DFT results

Q: What does r2SCAN give for an ordered substitutional alloy with P occupying 1/8 of the As sites in AsGa [F-43m, #216] (neutral Ga8As7P cell of symmetry F-43m) (remark: good to about 1 Å³)?
A: The volume change per P atom relative to the pure host is -5.4 Å3.